Li2SrSnS4 (space group I-42m, No. 121), at 1 GPa by r2SCAN meta-GGA → reciprocal of the direction-averaged inverse hole effective mass 0.842 m_0
TlI (space group F-43m, No. 216) by r2SCAN meta-GGA → reciprocal of the direction-averaged inverse hole effective mass 1.196 m_0
TiSiC2 (space group R3m, No. 160) by BLYP → reciprocal of the direction-averaged inverse hole effective mass 1.491 m_0
ordered Cd0.75Zn0.25Te0.5Se0.5 (space group Cmm2, No. 35) by GGA-PBEsol → reciprocal of the direction-averaged inverse hole effective mass 0.152 m_0
Li6SbBi (space group R-3m, No. 166) by GGA-PBEsol → reciprocal of the direction-averaged inverse hole effective mass 0.222 m_0, Hill-averaged shear modulus GH 25.68 GPa, VRH Young's modulus 60.81 GPa, single-crystal elastic constant C11 82.70 GPa, single-crystal elastic constant C12 12.97 GPa
GaFe3O6 (space group R3, No. 146), constrained to the InFe3O6 lattice by GGA-PBE → reciprocal of the direction-averaged inverse hole effective mass 1.765 m_0, max. atomic spin moment ms 3.745 μ_B
wurtzite GaP (space group P63mc, No. 186), +0.8% axial strain in the [11-20] direction by GGA-PBEsol → reciprocal of the direction-averaged inverse hole effective mass 0.255 m_0, energy relative to the unstrained structure 0.494 meV atom⁻¹, axial stress under uniaxial loading (tensile positive) 1.105 GPa; vs expt.: unstrained GaP (F-43m): hole mass = 0.5 m_e (298 K)
wurtzite MgTe (space group P63mc, No. 186), +2% axial strain in the [1-100] direction by GGA-PBEsol → reciprocal of the direction-averaged inverse hole effective mass 0.442 m_0, energy relative to the unstrained structure 1.319 meV atom⁻¹, axial stress under uniaxial loading (tensile positive) 0.650 GPa